First-principles data

When orthorhombic lead selenide Pb₂Se₅ (P2₁2₁2, #18) (level: amset-hse06, length: 12, thickness: 3, oxide: 0.7, gates: 2, supply: 0.6, off: -8) is calculated with DFT-HSE06, the smaller of the electron and hole polar-phonon scattering rates is 89.7 per ps. When Li3MgHf8Zr4N16 (Fmm2) is calculated with DFT-r2SCAN, the bulk modulus is 226 GPa. We ran AMSET in r²SCAN with spin-orbit coupling on orthorhombic Si₃As₂S₃ (Imm2, #44) (temperature: 300, carriers: holes, doping: 19) and found that its AMSET-calculated hole mobility μh at 300 K is 157 cm² V⁻¹ s⁻¹, its thermoelectric power from AMSET for 10¹⁹ holes/cm³ at 300 K is 239 uV/K and its p-type PF_max (AMSET, 300 K) is 12.0 μW/(cm K²). When gamma-Mg₂GeO₄ (temperature: 300) is calculated with DFT-HSE06, the κL along c at 300 K (HSE06, phonon BTE) is 31.52 W/(m K). We ran DFT-PBEsol on hexagonal titanium rhodium antimonide Ti₅RhSb₃ (P6₃/mcm, #193) and found that its bulk modulus is 134 GPa. We ran DFT-r2SCAN on CuAuSiTe3 (Cc) and found that its density ρ is 6.72 g cm⁻³, its formation energy ΔEcp relative to the most competing phases is 67 meV per atom and its E_coh is 3.19 eV per atom. When hexagonal rubidium niobium telluride RbNbTe₂ (P6₃/mmc, #194) is calculated with r²SCAN+rVV10, the volume per atom is 29 Å³/atom. When CaRhSn2 (Cmcm) is calculated with r²SCAN, from the optical spectrum, the plasma frequency ωp of the free electrons is 4.22 eV. When rhombohedral Hf₂ZrB₂C₂ (R3m, #160) is calculated with DFT-r2SCAN, the total magnetic moment per atom is 0.0 μB per atom. We ran DFT-r2SCAN on MgTi2N3 (P-3m1) and found that its density ρ is 4.65 g cm⁻³, its formation energy ΔEcp relative to the most competing phases is -1 meV per atom, its E_coh is 5.94 eV per atom and its N(EF) is 0.25 per eV per atom. When tetragonal zinc aluminum tin arsenide ZnAl₂SnAs₄ (I4̄2m, #121) (carriers: electrons) is calculated with a model fitted to full electron-phonon transport (PBEsol, on bands fitted to HSE06's, with spin-orbit coupling), the maximum n-type power factor (direction-averaged, from a model fitted to full matrix elements) is 37 μW/(cm K²). We ran r²SCAN+U on monoclinic LiYVWO₆ (P2₁, #4) and found that its total magnetic moment per atom is 0.0 μB per atom.